Computed values

HfTi4NbN6 (space group Pm) was studied in GGA-PBEsol, where its density of states within about 0.4 eV of the Fermi level equals 0.395 states/eV per atom. ScZrAuZn (space group P4mm) was studied in GGA-PBEsol, where its density of states within about 0.4 eV of the Fermi level equals 0.866 states/eV per atom.